{"formula": "NbTiO4", "sg": "I-4m2", "xc": "PBE", "total magnetic moment per atom [μB/atom]": 0.09}
{"formula": "PdNiAl3", "sg": "P3m1, No. 156", "case": "neutral Al_i center, 30-atom cell, chemical potentials of the pure elements", "xc": "r2SCAN", "remark": "doubtful: it includes the strain energy of another functional's geometry", "defect formation energy [eV]": 0.47}
{"formula": "AuAlTe2", "sg": "P3m1, No. 156", "xc": "PBEsol", "min. optical phonon freq. at Γ (imag. as negative) [1/cm]": 23.76}
{"formula": "Nb3Te4", "sg": "P63/m", "case": "(0001) surface, 5.5 Å film", "xc": "PBE", "electronic density of states near the Fermi level (within about 0.2 eV) [states/eV per atom]": 0.597}